Calculated properties

We ran HSE06's gap, shifted by Allen-Heine-Cardona theory (PBEsol) and a learned potential's expansion (of a structure that only it relaxed) on RhTaO4 in I41md and found that its theoretical band gap at 300 K is 2.40 eV.